Within PET-OMat-S (machine-learned potential), Ga replacing Al (Ga<sub>Al</sub>) (next to 10 Al and 3 Co) in Co<sub>2</sub>Al<sub>5</sub> [No. 194] (substituted fraction x = 1/20) is found to have a substitution energy E<sub>sub</sub> of 0.30 eV.

Within PBEsol, I replacing Te (I<sub>Te</sub>) (site 1 of 2) in Sn<sub>5</sub>Te<sub>6</sub> [No. 12] (substituted fraction x = 1/18) is found to have a substitution energy E<sub>sub</sub> of -0.68 eV.

Bi replacing Ca (Bi<sub>Ca</sub>) in ilmenite-type calcium metastannate (substituted fraction x = 1/8) was studied in optB88-vdW (remark: doubtful: it includes the strain energy of another functional's geometry), where its substitution energy E<sub>sub</sub> equals 6.16 eV.

Hf replacing Ti (Hf<sub>Ti</sub>) in Heusler TiPd<sub>2</sub>Al [No. 225] (substituted fraction x = 1/8) was studied in r2SCAN, where its substitution energy E<sub>sub</sub> equals -0.20 eV.

Cl replacing Te (Cl<sub>Te</sub>) (next to 3 In) in AgIn<sub>5</sub>Te<sub>8</sub> [No. 111] (substituted fraction x = 1/16) was studied in MACE-MPA-0 (machine-learned potential), where its substitution energy E<sub>sub</sub> equals -0.48 eV.

Ti replacing Hf (Ti<sub>Hf</sub>) in Hf<sub>4</sub>Mn [No. 87] (substituted fraction x = 1/20) was studied in r2SCAN-L, where its substitution energy E<sub>sub</sub> equals 0.00 eV.

Sn replacing Ta (Sn<sub>Ta</sub>) in TaPd<sub>2</sub> [No. 71] (substituted fraction x = 1/9) was studied in optB88-vdW (remark: doubtful: it includes the strain energy of another functional's geometry), where its substitution energy E<sub>sub</sub> equals 1.19 eV.

Within r2SCAN, Mg replacing Cu (Mg<sub>Cu</sub>) (site 1 of 2) in Cu<sub>3</sub>SbS<sub>4</sub> [No. 31] (substituted fraction x = 1/12) is found to have a substitution energy E<sub>sub</sub> of -1.79 eV.

Li replacing Mg (Li<sub>Mg</sub>) in Mg<sub>2</sub>Ga [No. 194] (substituted fraction x = 1/36) was studied in r2SCAN+D3(BJ)-ATM (remark: doubtful), where its substitution energy E<sub>sub</sub> equals -0.19 eV.

Vanadium replacing Sc in Sc<sub>2</sub>TiSnN [No. 123] (substituted fraction x = 1/12) was studied in PET-OMat-S (machine-learned potential), where its substitution energy E<sub>sub</sub> equals 1.46 eV.

Within SG4, Zn replacing Ge (Zn<sub>Ge</sub>) (site 1 of 3) in La<sub>2</sub>Cu<sub>4</sub>Ge<sub>3</sub>As [No. 99] (substituted fraction x = 1/9) (remark: doubtful: it includes the strain energy of another functional's geometry) is found to have a substitution energy E<sub>sub</sub> of 0.89 eV.

Ca substituting for Y (next to 6 Ag and 4 Au) in Y2AuAg3 [P4mm] (1 in 8) was studied in PBEsol, where its substitution energy E<sub>sub</sub> equals 0.53 eV.